BiSb3S3 [R-3m] ((0001) plane strained biaxially by +2%) was studied in r²SCAN, where its D(E) averaged from about 0.4 eV below to about 0.4 eV above E_F equals 0.094 states/eV per atom.
In9SnBi2 [P4/mmm] (+1% biaxial (001) strain at constant perpendicular cell length) was studied in LDA, where its D(E) averaged from about 0.4 eV below to about 0.4 eV above E_F equals 0.505 states/eV per atom.
Ga2Sn4BiAs [C2] was studied in r²SCAN, where its D(E) averaged from about 0.4 eV below to about 0.4 eV above E_F equals 0.094 states/eV per atom.
Within HSE06, UIrSi [Pnma] is found to have a D(E) averaged from about 0.4 eV below to about 0.4 eV above E_F of 0.546 states/eV per atom, a degree of spin polarisation around E_F of -4.34 % and a largest local magnetic moment (spin contribution) of 1.831 μ_B.
Within HSE06, Ca2LuAu7P3 [I-4m2] is found to have a D(E) averaged from about 0.4 eV below to about 0.4 eV above E_F of 0.298 states/eV per atom.
Within BEEF-vdW, Sc8Si2N2Se3S [C2/m] is found to have a D(E) averaged from about 0.4 eV below to about 0.4 eV above E_F of 0.341 states/eV per atom.
MnPd8 [I4/mmm] (FM) was studied in LDA, where its D(E) averaged from about 0.4 eV below to about 0.4 eV above E_F equals 1.339 states/eV per atom, its degree of spin polarisation around E_F equals 17.70 % and its largest local magnetic moment (spin contribution) equals 3.619 μ_B.
Hf2ZrGeS8 [Cmmm] was studied in rSCAN, where its D(E) averaged from about 0.4 eV below to about 0.4 eV above E_F equals 0.198 states/eV per atom.
C10H6Cl2AuI4N2 [P-1] (-1% biaxial strain in the (001) plane) was studied in HSE06+D3(BJ), where its D(E) averaged from about 0.4 eV below to about 0.4 eV above E_F equals 0.112 states/eV per atom, its ΔE vs. the undeformed cell equals 0.179 meV per atom and its half-trace of the in-plane stress tensor (compression negative) equals -0.155 GPa.
Zr3Ru3Si2Ge [P-62c] was studied in HSE06, where its D(E) averaged from about 0.4 eV below to about 0.4 eV above E_F equals 0.353 states/eV per atom.
Within PBEsol, HfO3 [R-3m] is found to have a D(E) averaged from about 0.4 eV below to about 0.4 eV above E_F of 1.111 states/eV per atom.
Within r²SCAN, La4PdPt3Si4 [C2] (+2% biaxial (001) strain at constant perpendicular cell length) is found to have a D(E) averaged from about 0.4 eV below to about 0.4 eV above E_F of 0.608 states/eV per atom, a ΔE vs. the undeformed cell of 13.36 meV per atom and a half-trace of the in-plane stress tensor (compression negative) of 4.653 GPa.
Mn2Ni9Sb [P4/mmm] was studied in r²SCAN, where its D(E) averaged from about 0.4 eV below to about 0.4 eV above E_F equals 0.593 states/eV per atom, its degree of spin polarisation around E_F equals -26.75 % and its largest local magnetic moment (spin contribution) equals 3.596 μ_B.
Within GAM, Fe2PdPtTe8 [C2/m] is found to have a D(E) averaged from about 0.4 eV below to about 0.4 eV above E_F of 0.729 states/eV per atom, a degree of spin polarisation around E_F of -40.97 % and a largest local magnetic moment (spin contribution) of 1.507 μ_B.
Within r2SCAN+SOC, LaNi2Ge2 [I4/mmm] is found to have a D(E) averaged from about 0.4 eV below to about 0.4 eV above E_F of 0.794 states/eV per atom.
Within PBEsol, Hf3Zr2TiAu6 [Cmm2] is found to have a D(E) averaged from about 0.4 eV below to about 0.4 eV above E_F of 0.526 states/eV per atom.
Within PBEsol, MgIr2O6 [Cmmm] is found to have a D(E) averaged from about 0.4 eV below to about 0.4 eV above E_F of 0.499 states/eV per atom and a total-energy difference E − E(ordered P42/mnm) of 27.96 meV per atom.
Within r2SCAN+SOC, CrTe2 (chromium ditelluride) [C2/m] (all spins aligned parallel) is found to have a D(E) averaged from about 0.4 eV below to about 0.4 eV above E_F of 0.439 states/eV per atom, a largest local magnetic moment (spin contribution) of 3.032 μ_B and a largest orbital moment magnitude on any atom of 0.012 μ_B.
Ir2AgCuAl2 [P4mm] was studied in PBEsol, where its D(E) averaged from about 0.4 eV below to about 0.4 eV above E_F equals 0.533 states/eV per atom.
NbMo2O6 [P42/mnm] ((100) plane strained biaxially by +3%) was studied in OFR2, where its D(E) averaged from about 0.4 eV below to about 0.4 eV above E_F equals 0.372 states/eV per atom.
Pt6Te5S [R32] was studied in HSE06, where its D(E) averaged from about 0.4 eV below to about 0.4 eV above E_F equals 0.448 states/eV per atom.
Within optPBE-vdW, Cr4AgCdSe8 [F-43m] is found to have a D(E) averaged from about 0.4 eV below to about 0.4 eV above E_F of 0.359 states/eV per atom, a degree of spin polarisation around E_F of 67.45 % and a largest local magnetic moment (spin contribution) of 2.939 μ_B.
Within BLYP, NiIn2O4 [Fd-3m] (spin polarisation off) is found to have a D(E) averaged from about 0.4 eV below to about 0.4 eV above E_F of 1.004 states/eV per atom.
Ca3Ni8Ga [R3m] (at 5 GPa) was studied in r²SCAN, where its D(E) averaged from about 0.4 eV below to about 0.4 eV above E_F equals 0.714 states/eV per atom.